DFT results

[r²SCAN] K2ZnGeS4 (space group I-4): magnetization M = 0.00 μB/atom
[HSE] orthorhombic Na2ZnF4 (sodium zinc fluoride) (space group Pbam): magnetization M = 0.00 μB/atom
[r²SCAN+U] cubic Gd7LuV8F48 (gadolinium lutetium vanadium fluoride) (space group Fm-3m) (remark: the magnetic order is undecided): magnetization M = 0.52 μB/atom
[r²SCAN] orthorhombic Cs2TiO(P2O7) (space group Pnma): magnetization M = 0.00 μB/atom
[r²SCAN+D4] Sb3AsTe3 (space group R-3m): magnetization M = 0.00 μB/atom
[r²SCAN] LiCaAs (space group Pnma): magnetization M = 0.00 μB/atom
[r²SCAN+rVV10] tetragonal AgIn2SbTe2 (space group I-4m2): magnetization M = 0.00 μB/atom
[r²SCAN+rVV10] monoclinic Ag2CO3 (space group P21/m): magnetization M = 0.00 μB/atom
[r²SCAN+rVV10] triclinic Y7Cu3Te12 (yttrium copper telluride) (space group P1): magnetization M = 0.00 μB/atom
[r²SCANh] monoclinic Mg7Zn16BeS24 (magnesium zinc beryllium sulfide) (space group Pm): magnetization M = 0.00 μB/atom
[BEEF-vdW] rhombohedral CaGdO2 (calcium gadolinium oxide) (space group R-3m): magnetization M = 0.00 μB/atom
[r²SCAN] monoclinic intermetallic Mn9FeCo8Al18 (space group C2/m) (remark: the magnetic order is undecided): magnetization M = 0.61 μB/atom
[optB86b-vdW] orthorhombic Ca8SnN2 (calcium tin nitride) (space group Immm): magnetization M = 0.00 μB/atom
[r²SCAN] tetragonal SmAsO4 (space group I41/amd) (remark: 4f moments left out): magnetization M = 0.00 μB/atom
[r²SCAN] orthorhombic NaScTiO4 (sodium scandium titanium oxide) (space group Pmc21): magnetization M = 0.00 μB/atom
[r²SCAN+rVV10] Ba3Ag4Sn4 (space group Immm): magnetization M = 0.00 μB/atom
[r²SCAN] orthorhombic SrNi10As6 (strontium nickel arsenide) (space group Pnma): magnetization M = 0.00 μB/atom
[r²SCAN] cubic Ta3Cr3N (tantalum chromium nitride) (space group Fd-3m): magnetization M = 0.11 μB/atom
[r²SCAN+rVV10] orthorhombic MoSb2O6 (space group Fmm2): magnetization M = 0.00 μB/atom
[r²SCAN+rVV10] Rb2SbBr5 (space group I4mm): magnetization M = 0.00 μB/atom
[r²SCAN] orthorhombic Bi4O4S3 (space group Amm2): magnetization M = 0.00 μB/atom
[r²SCAN] SrAl2Te4 (space group P4/nbm): magnetization M = 0.00 μB/atom
[r²SCAN] tetragonal BaTaO2N (space group P4/mmm): magnetization M = 0.00 μB/atom
[r²SCAN] 9R-BaMnO3 (space group R-3m): magnetization M = 0.00 μB/atom
[r²SCAN+rVV10] orthorhombic RbDyMgSe3 (rubidium dysprosium magnesium selenide) (space group Cmcm) (remark: 4f moments left out): magnetization M = 0.00 μB/atom
[r²SCAN+rVV10] monoclinic Ag2In2Te3Se (space group C2): magnetization M = 0.00 μB/atom
[r²SCAN+rVV10] cubic RbCo4Sb12 (rubidium cobalt antimonide) (space group Im-3): magnetization M = 0.06 μB/atom
[r²SCAN] monoclinic Al48Ge11O94(CO2) (space group C2/m): magnetization M = 0.00 μB/atom
[r²SCAN+rVV10] triclinic TiGe8As7Te20 (space group P1) (remark: the magnetic order is undecided): magnetization M = 0.03 μB/atom
[r²SCAN+rVV10] KSmSe2 (space group R-3m) (remark: 4f moments left out): magnetization M = 0.00 μB/atom
[r²SCAN+U+rVV10] monoclinic NiNb2O6 (nickel niobium oxide) (space group C2/c) (remark: the magnetic order is undecided): magnetization M = 0.22 μB/atom
[HSEsol] monoclinic Cs16Hg7BeI8Br24 (space group Cm): magnetization M = 0.00 μB/atom